formula  theory  remark  result
Σ59 (553)[1-10] symmetric tilt grain boundary in fluorite NiSi2  DFT (PBEsol)  not checked against measurements  γGB 0.939 J m⁻²
(224̄1)[11̄00] symmetric tilt grain boundary of hcp Os  r2SCAN meta-GGA  this method missed its lab check  γGB 2.394 J m⁻²; excess volume per unit area 0.29 angstrom